DFT results

## Mo self-diffusion along the Σ3 (112)[1-10] symmetric tilt grain boundary in bcc Mo
r2SCAN results
remark: this method missed its lab check
activation energy for Mo vacancy migration along [1-10]: 1.36 eV
activation energy for Mo vacancy migration along [11-1]: 1.11 eV
Em^SIA along [11-1] for Mo: 0.00 eV